DFT results

According to r2SCAN+D3(BJ)-ATM, Nb3Rh7 (C2/m, #12) has a theoretical E_gap of 0.0 eV.